DFT results

Calculations on 10H-silicon carbide (space group P3m1) (uniaxial [1-100] strain of +2.4%) with PET-MAD-S 1.6 (machine-learned potential) yield an E_strained − E_unstrained of 7.993 meV/atom and a tension-positive uniaxial stress of 10.14 GPa.
With SevenNet-l3i5 (machine-learned potential), we obtain for Ga5P4As (space group R3m) (uniaxial [1-100] strain of +0.8%) an E_strained − E_unstrained of 0.424 meV/atom and a tension-positive uniaxial stress of 0.795 GPa.
Calculations on WMoS4 (space group P-6m2) (-1% biaxial strain in the (0001) plane) with PBE+D3(BJ) yield an E_strained − E_unstrained of 3.319 meV/atom and an average in-plane stress (tensile positive) of -2.971 GPa.
With DFT-PBEsol, we obtain for In2GaP3 (space group P3m1) (+1.2% shear strain between [1-100] and [11-20]) an E_strained − E_unstrained of 0.424 meV/atom and a shear component of the stress tensor of 0.476 GPa.